DFT results

formula	space group	case	functional	remark	result	experiment
Na3LiSr2O4	Cm	-	GGA-PBEsol	-	computed band gap 2.81 eV	-
KAlSiO4	I-4	-	RPA@r2SCAN	-	ΔHf -3.06 eV per atom	KAlSiO4 (kalsilite, P63): formation enthalpy = -2131.4 kJ/mol (298.15 K)
KCdClBr2	P21/m	constrained to the RbCdClBr2 lattice	r2SCAN+D3(BJ)-ATM	-	static k value 8.9	-
Rb4K2OTe2	I4/mmm	-	DD-RSH-CAM	-	computed band gap 2.97 eV	-
Ta4Au	I4/m	-	optB86b-vdW	-	density of electronic states g(E) within roughly 0.2 eV on either side of the Fermi level 0.864 states/eV per atom	-
HfZrMg10	C2/m	-	HSE06	-	computed band gap 0.00 eV	-
Au3Cu5	Cmmm	+1.2% biaxial strain in the (001) plane	HISS+SOC	-	computed band gap 0.00 eV	-
Co2PdAl3	P4/mmm	-	RPA@PBEsol	doubtful: it includes the strain energy of another functional's geometry	ΔHf -0.62 eV per atom	-